When substitutional Ag on the Zn site in Mg2Cd2ZnS5 (space group Cm, No. 8) (1 out of 5) is calculated with LDA (remark: doubtful: it includes the strain energy of another functional's geometry), the ΔE_sub is 2.4 eV.
We ran HSE06 on substitutional Tl on the Al site in Ca3AuAl3Ge2 (space group P31m, No. 157) (1 out of 9) and found that its ΔE_sub is 0.7 eV.
When substitutional P on the Ge site (site 3 of 5) in Ge5Si2C (space group Pm, No. 6) (1 out of 20) is calculated with HSE06 (remark: doubtful: it includes the strain energy of another functional's geometry), the ΔE_sub is 0.9 eV.
When substitutional Cs on the K site in KBS2 (space group R-3c, No. 167) (1 out of 6) is calculated with HSE06, the ΔE_sub is 0.0 eV.
When substitutional Al on the Pt site in Y5Pt2Ag (space group Fmmm, No. 69) (1 out of 8) is calculated with PBEsol, the ΔE_sub is 2.1 eV.
When substitutional Ag on the Fe site (13-fold site) in Fe5Al8 (space group I-43m, No. 217) (1 out of 10) is calculated with LDA (remark: doubtful: it includes the strain energy of another functional's geometry), the ΔE_sub is 0.9 eV.
When substitutional Sb on the Ta site in Ta4N5 (space group I4/m, No. 87) (1 out of 16) is calculated with r2SCAN+SOC (remark: doubtful: it includes the strain energy of another functional's geometry), the ΔE_sub is 6.7 eV.
We ran HSE06 on substitutional K on the Zr site (site 1 of 4) in Zr5Te6 (space group P-3m1, No. 164) (1 out of 15) and found that its ΔE_sub is 2.2 eV.
When Zn substituting for Ga in Cu2InGaSe4 (space group I-42m) (1 in 4) is calculated with r²SCAN, the ΔE_sub is 0.1 eV.
We ran PBEsol on substitutional S on the Se site in Cu2SiSe4 (space group I-42m, No. 121) (1 out of 20) and found that its ΔE_sub is -0.3 eV.
When substitutional Br on the S site (site 1 of 2) in SnPtS2Te2 (space group P3m1, No. 156) (1 out of 8) is calculated with r2SCAN+D3(BJ), the ΔE_sub is 0.0 eV.
We ran PBEsol on substitutional Ag on the Mg site (site 1 of 4) in Mg9In2Sn (space group P4/mmm, No. 123) (1 out of 36) and found that its ΔE_sub is 0.0 eV.